First-principles data

| crystal | symmetry | method | formation energy per atom [eV per atom] | experiment |
|---|---|---|---|---|
| Cu2SnTe3 | Fdd2 | r²SCAN+rVV10 | -0.15 | Cu2SnTe3 (phase not stated): formation enthalpy = -118.7 kJ/mol (298 K, EMF) |
| Au4In3Sb | Pmm2 | r2SCAN | -0.19 | - |
| Mg9Si5 | R-3c | r2SCAN | -0.11 | - |
| Ag5BiSe6 | C2/m | r2SCAN | -0.14 | - |
| Ba2Pd6InAl | C2/m | r2SCAN | -0.63 | - |
| Ba2PrRuO6 | C2/m | r2SCAN | -2.62 | - |
| Cu2MnSn3S8 | R-3m | r2SCAN | -0.57 | - |
| ZrAgZn2 | P4/mmm | r2SCAN | -0.18 | - |